DFT results

Task: estimate the HSE06 hybrid DFT result for an aluminum-for-hafnium substitution adjacent to a tungsten-for-hafnium substitution in hafnium zirconate (Pc) (polar orthorhombic phase, Hf and Zr in alternate (001) planes, charge 0, spin 1/2, about C1 symmetry, nucleus: O with 1 Al at 2.07 Å, 2 Zr at 2.16 to 2.35 Å and 1 W at 2.23 Å, 2.23 Å from the atom with the most spin).
Answer: isotropic ¹⁷O hyperfine coupling a -1.65 MHz, axial ¹⁷O hyperfine coupling b (A∥ = a + 2b) -4.17 MHz, quadrupole coupling eQVzz/h of ¹⁷O -1.40 MHz, field-gradient asymmetry η 0.63, net spin on the atom (in its Voronoi cell) 0.029 electrons and net p spin on the atom (in its PAW sphere) 0.012 electrons